## Ag4 Bi1 Sb3 Sr2 [C222]
HSE06 results
DOS near EF (about ±0.4 eV): 0.207 states/eV per atom

## C1 Ge2 Si2 [Cm], Va_C⁰ defect (site 1 of 2), 50-atom cell
GGA-PBEsol results
DOS near EF (about ±0.4 eV): 0.112 states/eV per atom